Crystal; Symmetry; System; Functional; Remark; Vertical emission energy for radiative hole capture at charge state -2 [eV]
monoclinic HfO2; P21/c; interstitial B, net spin 0 μB at charge -1 and 1 μB at charge -2; HISS; "one charge is never the lowest (negative U); the host also self-traps holes; such values missed their lab check"; 4.19